{"compound": "tungsten", "space_group": "No. 229", "system": "impurity-diffusion jump of one iridium atom into a neighboring tungsten vacancy, migration path of 2.74 Å, initial-to-final site vector (0.5, 0.5, 0.5) in crystal coordinates", "method": "LAK + a wind-force scattering model", "remark": "the same calculation in r2SCAN missed its lab check; its sign is often wrong in transition metals", "K (= Z*_w·ρ, j ∥ jump direction, negative along the electron flow) [μΩ·cm]": -613}
{"compound": "gaseous NCO", "system": "name: the neutral radical of the isocyanato ligand", "method": "ωB97X-D3(BJ)", "R_C–N [Å]": 1.224, "R_C–O [Å]": 1.172, "θ(N–C–O) [deg]": 180}
{"compound": "isolated Se⁰–Mo⁰ atom pair", "system": "screened-to-unscreened ratio of the internuclear potential, for the lowest state found", "method": "scalar-relativistic r²SCAN", "remark": "not checked against measurements", "screening function at r = 0.3 Å": 0.131, "screening function at r = 0.35 Å": 0.102, "screening function at r = 0.4 Å": 0.0812, "screening function at r = 0.45 Å": 0.0663, "screening function at r = 0.5 Å": 0.0535, "screening function at r = 0.6 Å": 0.0340}
{"compound": "Al2O3/Al0.25Ga0.75N(0001) interface", "system": "Al atom (bonded to 3 O at 1.75 to 1.83 Å and 1 Al at 2.54 Å; 1.5 Å from the defect's centre; 3.1 Å into the amorphous Al2O3 from the interface at the N face (000-1) of Al0.25Ga0.75N) at an O vacancy (charge 0; 2.9 Å into the amorphous Al2O3 from the interface at the N face (000-1) of Al0.25Ga0.75N) in a stack", "method": "HSE06 ΔSCF", "remark": "atoms' shifts narrowly missed their lab check; one small model of the interface; the glass has partly ordered; the frozen core made Al's shifts 12% off in test molecules", "ΔBE (Al 2p, same atom, with defect minus without) [eV]": -0.76}
{"compound": "gaseous SnMe(OH)2", "system": "name: dihydroxo(methyl)tin", "method": "ωB97M-V//ωB97X-D3(BJ)", "ΔE_relax (cation, neutral geometry → cation geometry) [eV]": -1.05, "energy change on structural relaxation of the anion after vertical electron attachment [eV]": -0.60}
{"compound": "amorphous SiO2 with a surface OH concentration of 4.1 per nm²", "system": "reaction O-H* + AlMe2(OiPr) → O-AlMe(OiPr)* + CH4 (first ligand exchange), periodic surface cell, 1.45 nm²", "method": "ωB97M-V//r²SCAN+rVV10 with a CCSD(T) cluster correction", "remark": "r2SCAN+rVV10 missed its lab check on barriers; one patch of a glass that a learned potential made; the reference surface relaxed to a lower form", "activation energy from the adsorbed state [eV]": 0.82, "saddle-point energy relative to the separated reactants [eV]": -0.92, "energy barrier of the reverse surface reaction, from adsorbed products [eV]": 1.46}
{"compound": "otherwise clean Si(111)-2x2 adatom structure", "system": "reaction Br* + H* → HBr(g) (recombinative desorption) at an adatom and the nearest rest atom (Si-Br and Ge-H), periodic surface cell, 1.54 nm²", "method": "rev-vdW-DF2//r²SCAN+rVV10", "remark": "not checked against measurements", "reaction energy including product desorption [eV]": 1.97, "pre-desorption reaction energy (to adsorbed products) [eV]": 1.60, "desorption energy E_des (gaseous product) [eV]": 0.36}
{"compound": "SiH/Rh(211)", "system": "cell cross-section 1.07 nm^2", "method": "rev-vdW-DF2", "work function at an adsorbate density of 15.0 nm⁻² [eV]": 4.36, "Δq_Bader per adsorbate (mean, negative for electron gain) at 15.0 nm⁻² [e]": 0.57}
{"compound": "ScAlGe", "space_group": "No. 63", "system": "r2SCAN-relaxed structure, a < c < b", "method": "r²SCAN+SOC + Boltzmann transport with a constant mean free path", "remark": "the same calculation in r2SCAN missed its lab check; a component's sign depends on the scattering that is assumed", "normal Hall coefficient at 295 K (low field along a, negative for n-type conduction) [×10⁻¹⁰ m³/C]": 2.18, "ordinary R_H (B ∥ b, B → 0, 295 K) [×10⁻¹⁰ m³/C]": -0.294, "weak-field ordinary Hall constant at 295 K for a c-axis field (positive if hole-like) [×10⁻¹⁰ m³/C]": 8.79, "295 K ordinary Hall coeff. (low field, avg. over directions, − for electrons, + for holes) [×10⁻¹⁰ m³/C]": 3.56}
{"compound": "gas-phase reaction e + CHBrI2 → CBrI2 + H⁺ + 2e", "method": "ωB97M-V//ωB97X-D3(BJ)", "thermochemical threshold at 0 K [eV]": 17.37}
{"compound": "Si(100)-(2×1) with one Cl on each dimer atom and adsorbed HfI4", "system": "coverage 0.85 per nm², reacted: split into HfClI3 (with Cl from the surface, unbound) and I (on Si), 1 Hf-I bond opened", "method": "HSE06-D3//r²SCAN+rVV10", "remark": "not checked against measurements; other products may be lower", "adsorption energy of the reacted state relative to the gas-phase molecule (negative if exothermic) [eV]": -0.89}
{"compound": "the reactant complex of the gas-phase ligand exchange RhCl(CO)2 + Al(CH3)3 → Rh(CH3)(CO)2 + Al(CH3)2Cl", "system": "singlet", "method": "PBE0-D3(BJ)//ωB97X-D3(BJ)", "remark": "not checked against measurements", "relative enthalpy at 298 K (vs. separated reactants) [kJ/mol]": -132.1}
{"compound": "Fe in place of Ti paired with a vacancy of O at the head-to-tail 90° domain wall on (101) in tetragonal PbTiO3", "system": "charge +1, defect at (0.5, 0.5, 0.5) and (0, 0.5, 0.5) of the non-polar parent's cell, one defect per 89 Å² of wall", "method": "PBEsol on r²SCAN+rVV10 geometries", "remark": "not checked against measurements; a lower bound", "energy barrier for moving the defect-free domain wall over the same wall area [eV]": 0.047}
{"compound": "wurtzite gallium nitride", "system": "W_Ga defect, overall spin moment 0 μB when the defect charge is +3, 1 μB when it is +2", "method": "r²SCAN", "remark": "such values missed their lab check", "spectral width of the emission at T = 0 K (e⁻ capture, initial q = +3) [eV]": 0.41}
{"compound": "H2 on Mo(321)", "method": "detailed balance with unit sticking on optB88-vdW//rev-vdW-DF2", "remark": "the same calculation in rev-vdW-DF2 missed its lab check on binding energies", "log10 of the rate constant for desorption in s⁻¹ at 200 °C": 10.6, "log10 of the rate constant for desorption in s⁻¹ at 300 °C": 11.3, "log10 of the rate constant for desorption in s⁻¹ at 400 °C": 11.8}
{"compound": "gas-phase ion-pair formation e⁻ + SeH(SMe) → SeH⁻ + SMe⁺ + e⁻", "method": "CCSD(T)//ωB97X-D3(BJ)", "remark": "not checked against measurements", "thermochemical threshold at 0 K [eV]": 9.39}